Computed values

We ran hybrid DFT (HSE06) on wurtzite ZnSe [P63mc] (started as wurtzite) (remark: doubtful: it includes the strain energy of another functional's geometry) and found that its energy relative to the P63mc (form 1) phase is 2.85 meV/atom.